DFT results

r2SCAN+rVV10 with PBEsol's Born charges and ε∞ gives Ruddlesden–Popper Sr3Ti2O7 (I4/mmm) (remark: this method missed its lab check) a static dielectric constant (at 0 K) of 101.0.

r2SCAN gives an O atom (bonded to 3 In and 1 Ga; 3.22 Å from the defect) at interstitial H (charge +1; as a hydroxyl; nearest metals Zn at 2.4 Å, Zn at 2.5 Å, In at 2.6 Å, In at 2.8 Å and Ga at 3.3 Å) in amorphous InGaZnO4 cooled from the melt at 3 K/ps (remark: such values missed their lab check; a learned potential made the glass) a quadrupole coupling C_Q of ¹⁷O of 2.18 MHz and a field-gradient asymmetry η of 0.64.

HSE06-D3(BJ)//r2SCAN+rVV10 predicts that the reaction [C4H9S]* + MoO2Cl2 → Cl* + [C4H9S]MoO2Cl at a full inhibitor layer of butanethiol (bound by BuSH → C4H9S* + H*; 0.8 per nm²) on bare a-HfO2 (1.19 nm² supercell) (remark: not checked against measurements; one patch of a glass that a learned potential made) has a reaction energy (from the separated reactants to the separated products) of -0.18 eV.

HSE06 ΔSCF predicts that a Si atom (bonded to 4 O at 1.62 to 1.64 Å; 5.2 Å into the amorphous SiO2 from the interface) in a stack of bilayer of a-Hf0.5Zr0.5O2 on top of a-SiO2 (remark: atoms' shifts narrowly missed their lab check; one small model of the interface; the frozen core made Si's shifts 12% too large in test molecules) has a core-level Si 2p binding-energy shift (relative to the mean line inside the amorphous SiO2) of 0.17 eV.